Computed values

crystal & symmetry & method & refractive index n & n$_{max}$ − n$_{min}$ & expt. \\
\hline
MgTaO(PO$_{4}$)F$_{2}$ & Cmce, orthorhombic & r2SCAN, of the electrons alone, at long wavelengths & 1.724 & 0.302 & - \\
Cs$_{3}$LuF$_{6}$ & Fm$\bar{3}$m, cubic & r2SCAN, of the electrons alone, at long wavelengths & 1.465 & 0.000 & - \\
NaTe$_{2}$O$_{6}$ & P1, triclinic & r2SCAN, of the electrons alone, at long wavelengths & 1.875 & 0.442 & - \\
Sb$_{2}$SiO$_{5}$ & P2$_{1}$/c, monoclinic & PBEsol, of the electrons alone, at long wavelengths & 2.019 & 0.288 & - \\
SrCuSF & Cmme, orthorhombic & r2SCAN, of the electrons alone & 2.180 & 0.394 & - \\
MgThO3 & Pnma & r2SCAN, of the electrons alone, at long wavelengths & 2.065 & 0.030 & - \\
BaAu2O4 & I41/a & r2SCAN, of the electrons alone, at long wavelengths & 2.420 & 0.354 & - \\
CsTaWO$_{6}$ & Cm, monoclinic & r2SCAN, of the electrons alone, at long wavelengths & 2.040 & 0.211 & - \\
Cs$_{2}$Li$_{2}$ZrPo$_{4}$ & C2/m, monoclinic & r2SCAN, of the electrons alone, at long wavelengths & 2.916 & 0.993 & - \\
LuAlF$_{6}$ & Pn$\bar{3}$, cubic & r2SCAN, of the electrons alone, at long wavelengths & 1.397 & 0.000 & - \\
potassium dititanate & C2/m, monoclinic & r2SCAN, of the electrons alone, at long wavelengths & 1.829 & 0.114 & - \\
PdPtP$_{4}$ & P2$_{1}$/c, monoclinic & r2SCAN, of the electrons alone, at long wavelengths & 4.700 & 0.036 & - \\
LiYO$_{2}$ & R$\bar{3}$m, rhombohedral & r2SCAN, of the electrons alone & 1.898 & 0.185 & - \\
VReO$_{6}$ & C2, monoclinic & r2SCAN, of the electrons alone & 2.391 & 0.600 & - \\
lithium fluoride & R3m, rhombohedral & r2SCAN, of the electrons alone, at long wavelengths & 1.353 & 0.003 & LiF (Fm-3m): refractive index 1.392 (single crystal, average index) \\
Sr$_{3}$Ta$_{2}$O$_{8}$ & Pm, monoclinic & r2SCAN, of the electrons alone, at long wavelengths & 1.924 & 0.133 & - \\
KPbF3 & R3c & r2SCAN, of the electrons alone, at long wavelengths & 1.612 & 0.001 & - \\
Ba3Lu4(PO4)6 & P21 & r2SCAN, of the electrons alone, at long wavelengths & 1.685 & 0.011 & - \\
NaBaFeH7 & C2221 & r2SCAN, of the electrons alone, at long wavelengths & 1.861 & 0.014 & - \\
RhBO3 & R-3c & r2SCAN, of the electrons alone & 2.628 & 0.130 & - \\
ZrO2 & P42/nmc & r2SCAN, of the electrons alone, at long wavelengths & 2.252 & 0.132 & ZrO2 (baddeleyite, P21/c): size of the birefringence 0.07 (greatest minus least index); ZrO2 (tetragonal, P42/nmc): refractive index 2.05 (film, visible region, approximate) \\
LiNdTi$_{2}$O$_{6}$ & Pmc2$_{1}$, orthorhombic & r2SCAN, of the electrons alone, at long wavelengths & 2.270 & 0.093 & - \\
Ba3Al2As4 & Pnma & r2SCAN, of the electrons alone, at long wavelengths & 2.906 & 0.102 & - \\
Ca$_{2}$Ag$_{2}$Sn$_{2}$Te$_{5}$ & P3m1, trigonal & r2SCAN, of the electrons alone & 3.720 & 0.695 & - \\